Calculated properties

compound, symmetry, case, functional, result
La2Sb(001) surface, No. 129, 9.0 Å thin film, r2SCAN+SOC, work function Φ 2.03 eV
NbRh(001) surface, No. 51, 4.8 Å thin film, PET-OMat-S (machine-learned potential), γ_surf 1.93 J m⁻²
Y4Al2O(100) surface, No. 139, 9.1 Å thin film, r2SCAN+rVV10, density of electronic states g(E) within roughly 0.2 eV on either side of the Fermi level 0.712 states/eV per atom
Ti3NiGe2Si2, No. 6, "vanadium-for-Ti substitution (6-fold site), site fraction 1/12", HSE06, density of electronic states g(E) within roughly 0.4 eV on either side of the Fermi level 0.405 states/eV per atom